Calculations on the (211) surface of Mo6IrGe [Pm-3] with r2SCAN meta-GGA yield a vacuum work function of 4.31 eV.
Calculations on orthorhombic Cu3HgZn2GaSiTe8 [P222, no. 16] (temperature: 600, bands: hse06, doping: 19) with r2SCAN's bands fitted to HSE06's (with spin-orbit coupling) yield a band gap Eg used in the calculation (HSE06 including spin–orbit interaction, overlap counted as negative) of 0.76 eV.